First-principles data

When L21 Ru2VSi is calculated with r2SCAN, the logarithmic derivative of the magnetic moment with respect to volume is 1.21 and the bulk modulus under hydrostatic loading is 274 GPa.